Calculated properties

PBEsol gives the band of the symmetric N-H stretch of hydrogen-bonded NH2 bonded to Si (one mode per cell) at the reacting site after the step N-H* + Hf(MeCp)2Me(OMe) → N-Hf(MeCp)2(OMe)* + CH4 on β-Si3N4(0001) with 6.0 NH2 and 6.0 NH per nm² (1.5 nm² cell) (remark: not checked against measurements; the product may have lower forms; rough, from few k-points) an infrared intensity (per cell, summed over both in-plane directions) of 440 km/mol.
PBEsol predicts that the band of the torsion of OH bonded to Si (the lower in wavenumber of 2 such; one mode per cell) at the reacting site after the step O-H* + SiPh(OMe)3 → O-SiPh(OMe)2* + MeOH on (101) surface of α-cristobalite SiO2 with 4.9 Q³ silanols/nm² (1.6 nm² supercell) (remark: not checked against measurements; the product may have lower forms; less sure, as it couples to atoms that were held; rough, from few k-points) has an infrared intensity (per cell, summed over both in-plane directions) of 170 km/mol.
r2SCAN+rVV10 gives the band of the Si-Si stretch of Si bonded to two Cl and two Si (mixed with the symmetric Si-Cl stretch of Cl bonded to Si; the higher in wavenumber of 2 such; one mode per cell) at the reacting site after the step SiCl2(g) → SiCl2* (at the two atoms of one dimer (bare Si and bare Si)) on clean Si(001)-2×1 (2.4 nm² cell) (remark: not checked against measurements; this method's intensities are noisy on Si and Ge, and weak ones by twofold or more; the product may have lower forms) an infrared intensity (per cell, field normal to the surface) of 69 km/mol.
r2SCAN+rVV10 predicts that the band of the O-H stretch of OH bonded to Hf (2 modes per cell) at the reacting site before the step Mo(CO)6 → Mo(CO)5* + CO on hydroxylated m-HfO2(-111) with 2.3 terminal and 2.3 bridging OH groups per nm² (1.3 nm² supercell) (remark: not checked against measurements) has an infrared intensity (per cell, field normal to the surface) of 27 km/mol.
PBEsol predicts that the band of the Si-H stretch of SiH bonded to two Ge and Si (mixed with the Si-H stretch of SiH bonded to Ge and two Si; 2 modes per cell) on H-terminated Si0.5Ge0.5(100)-(2×1) (one H per dimer atom) (1.2 nm² supercell) (remark: not checked against measurements; one random arrangement of the alloy) has an infrared intensity (per cell, field normal to the surface) of 61 km/mol.
r2SCAN+rVV10 predicts that the band of the umbrella of CH3 bonded to C (one mode per cell) at the reacting site after the step EtSH → SEt* + H* (EtSH dissociates at a bond to H) on bare Mo(110) (1.1 nm² cell) (remark: not checked against measurements; the product may have lower forms) has an infrared intensity (per cell, field normal to the surface) of 0.0 km/mol.
PBEsol predicts that the band of the antisymmetric Si-H stretch of SiH3 bonded to O (2 modes per cell) at the reacting site after the step O-H* + SiH3(NSi2H6) → O-SiH3* + disilazane on hydroxylated alpha-Al2O3 (0001) carrying 15.3 × 10¹⁴ bridging OH/cm² (1.4 nm² supercell) (remark: not checked against measurements; the product may have lower forms) has an infrared intensity (per cell, field normal to the surface) of 5.1 km/mol.
PBEsol predicts that the band of the bend of OH bonded to two Ga (the 2nd highest in wavenumber of 6 such; 4 modes per cell) on hydroxylated (010) face of β-phase Ga2O3 with singly coordinated OH at 5.8 nm⁻² and bridging OH at 5.8 nm⁻² (1.4 nm² supercell) (remark: not checked against measurements; rough, from few k-points) has an infrared intensity (per cell, summed over both in-plane directions) of 930 km/mol.
PBEsol predicts that the band of the antisymmetric Ru-O stretch of O bonded to C and three Ru (mixed with the skeletal bend at Ru bonded to O and 9 Ru; 2 modes per cell) at the reacting site before the step OMe* + H* → MeOH (earlier: MeOH dissociates at a bond to H) on pristine Ru(0001) (1.0 nm² supercell) (remark: not checked against measurements) has an infrared intensity (per cell, field normal to the surface) of 0.3 km/mol.
rev-vdW-DF2 predicts that the band of the umbrella of CH3 bonded to N (mixed with the antisymmetric deformation of CH3 bonded to N; antisymmetric deformation of CH3 bonded to Si; the higher in wavenumber of 2 such; one mode per cell) at the reacting site after the step SiMe3(NMe2) → SiMe3* + NMe2* on bare AlN(10-10) (0.9 nm² supercell) (remark: not checked against measurements; the product may have lower forms) has an infrared intensity (per cell, field normal to the surface) of 0.3 km/mol.
rev-vdW-DF2 predicts that the band of the bend of OH bonded to three Zn (the lower in wavenumber of 2 such; one mode per cell) at the reacting site before the step O-H* + MoO2Cl2 → O-MoO2Cl* + HCl on hydroxylated wurtzite ZnO(0001), with 5.6 bridging OH per nm² (1.1 nm² cell) (remark: not checked against measurements; the slab has an unscreened polarization field; less sure, as it couples to atoms that were held) has an infrared intensity (per cell, field normal to the surface) of 0.0 km/mol.